Simulation summary

compound, symmetry, functional, calculated E_g [eV]
tetragonal In2Ag2SnSb, "P4mm, no. 99", DFT-HSE06, 0.00